First-principles data

DFT-r2SCAN predicts that Cr4PdRh [F-43m, No. 216] has an electric field gradient V_zz at Cr of -1.45 ×10²¹ V/m², an EFG asymmetry (Cr) of 0.46, a magnitude of e²qQ/h at the Cr site of 5.25 MHz, a frequency of the uppermost Cr NQR line of 2.72 MHz, an electric field gradient V_zz at Rh of -2.62 ×10²¹ V/m² and an EFG asymmetry (Rh) of 0.94.